First-principles data

Q: What does r2SCAN give for Np$_2$AsON (space group P3m1)?
A: The average Bader volume of Np is 18.2 Å3, the average Bader volume of As is 26.0 Å3, the average Bader volume of O is 11.6 Å3 and the average Bader volume of N is 13.9 Å3.

Q: What does r2SCAN give for ScMgZr$_2$ (space group Pmm2)?
A: The average Bader volume of Sc is 16.3 Å3, the average Bader volume of Mg is 12.5 Å3 and the average Bader volume of Zr is 32.4 Å3.

Q: What does r2SCAN+U give for Sc2V2O7 (space group Fd-3m)?
A: The average Bader volume of Sc is 8.6 Å3, the average Bader volume of V is 6.8 Å3 and the average Bader volume of O is 11.9 Å3.

Q: What does r2SCAN+rVV10 give for TlNBr (space group P2$_1$/c)?
A: The average Bader volume of Tl is 34.0 Å3, the average Bader volume of N is 18.7 Å3 and the average Bader volume of Br is 37.5 Å3.